Calculated properties

crystal; space group; system; functional; remark; result; lab value
stannite Cu2MnSnS4; I-42m; +0.5% biaxial strain in the (110) plane; DFT-PBEsol; -; lowest Γ-point phonon frequency excluding acoustic modes (imaginary reported as negative) 72.15 cm-1; -
Mg2HgZn5S8; P3m1; -; DFT-r2SCAN; without LO-TO splitting; top zone-centre optical mode 419 cm-1; -
triclinic CaGe2O5; -; -2% biaxial strain in the (100) plane; DFT-r2SCAN; without LO-TO splitting; top zone-centre optical mode 913 cm-1; -
Co3Si; Pm-3m; -; SevenNet-l3i5 (machine-learned potential); without LO-TO splitting; top zone-centre optical mode 297 cm-1; -
KMg2BO3Br2; R32; -; DFT-PBEsol; -; V/N 23.0 Å³/atom; -
PtSn2S5Se; P3m1; -; r²SCAN+D3(BJ); -; calculated energy gap 0.67 eV; -
MnCu2SnTe3Se; Cm; on the lattice of MgCu2SnTe3Se; DFT-PBEsol; -; "DOS within ~0.2 eV of EF 0.278 states/eV per atom; spin polarisation near the Fermi level 3.80 %; largest single-site spin moment (m_max) 4.026 μ_B"; -
FeCoAl2; Fm-3m; -; DFT-HSE06; -; "DOS within ~0.2 eV of EF 0.252 states/eV per atom; average Fermi velocity 7.718 10⁵ m/s"; -
wulfenite (lead molybdate); -; -; DD-RSH-CAM; -; calculated lowest direct band-gap energy E_dir 4.713 eV; -
Y2In2AlN5; R-3m; -; DFT-HSE06; -; enthalpy of formation -0.77 eV per atom; -
CsRbH2Cl4; I422; -; SevenNet-0 (machine-learned potential); -; lowest Γ-point phonon frequency excluding acoustic modes (imaginary reported as negative) -959.4 cm-1; -
Sn2SSe3; P-3m1; on the lattice of Pt2SSe3; rVV10; -; DOS within ~0.4 eV of EF 0.244 states/eV per atom; -
Al4PAs2Sb; P-42m; -; DFT-HSE06; -; calculated energy gap 1.24 eV; -
tetragonal silver indium selenide; -; -; MS-PBEl; -; enthalpy of formation -0.38 eV per atom; formation enthalpy -241.8 kJ/mol
Ca4AsBiO; I4mm; on the lattice of Ca4AsSbO; vdW-DF; -; calculated lowest direct band-gap energy E_dir 1.403 eV; -
monoclinic aluminum niobate; -; -; DFT-r2SCAN; -; calculated energy gap 4.04 eV; -